First-principles data

When interstitial copper adjacent to sulfur at the oxygen position in monoclinic hafnium dioxide (charge 0, spin 1/2, on the O site with 3 Hf at a mean 2.08 Å, about C1 symmetry, nucleus: Hf with 7 O at 2.08 to 2.25 Å and 1 Cu at 2.84 Å, 2.84 Å from the atom with the most spin) is calculated with HSE (remark: hardly checked against measurements for such a metal; this charge is never the stable one; the orbital term is left out, and may be large; the isotropic part lacks core polarization), the ¹⁷⁷Hf Fermi contact hyperfine interaction is -7.11 MHz and the ¹⁷⁷Hf anisotropic hyperfine parameter b (A∥ = a + 2b) is 2.76 MHz.